First-principles data

crystal & symmetry & theory & remark & incompressibility [GPa] \\
\hline
tetragonal Co3Pt5 & P4/mmm, #123 & DFT (PBEsol) & - & 261 \\
tetragonal MgGa6Al & P4/mmm, #123 & hybrid DFT (HSE06) & - & 55 \\
trigonal SrOs2O6 & P-31m, #162 & SevenNet-l3i5 (machine-learned potential) & - & 82 \\
monoclinic Al5GaSe6 & Cm, #8 & rVV10 & doubtful: it relaxed to a cell whose proportions differ from the given one's by over 8% & 31 \\
Co12Ni3Pd & P-6m2 & PET-OMat-S (machine-learned potential) & - & 170 \\
tetragonal BaSrCo4P8 & P4/mmm, #123 & MACE-MPA-0 (machine-learned potential) & - & 94 \\
tetragonal Ta2NbMo5 & I4/mmm, #139 & SevenNet-l3i5 (machine-learned potential) & - & 244 \\
orthorhombic W2Mo4AlGa & Pmmm, #47 & hybrid DFT (HSE06) & - & 260 \\
tetragonal Sr2MgPd4Sb3 & P-4m2, #115 & hybrid DFT (HSE06) & doubtful: the cell is unstable against strain in DFT & 78 \\
tetragonal Ni5Ga2Sb & I4/mmm, #139 & SevenNet-0 (machine-learned potential) & - & 163 \\
orthorhombic Sr2Mn4SiGe3 & Amm2, #38 & DFT (PBEsol) & doubtful: it relaxed to a cell whose proportions differ from the given one's by over 8% & 79 \\
tetragonal HfTiZr6Pd4 & I4mm, #107 & hybrid DFT (HSE06) & - & 133 \\
Ba2CaNi3Sn3Ge6 & Fmm2 & SevenNet-l3i5 (machine-learned potential) & - & 63 \\
monoclinic Mg2CdZn5O8 & Pm, #6 & SevenNet-l3i5 (machine-learned potential) & - & 122 \\
Ni3Cu4 & C2/m & PET-OMat-S (machine-learned potential) & - & 172 \\
tetragonal LiBS2 & I-42d, #122 & DFT (PBEsol) & - & 73 \\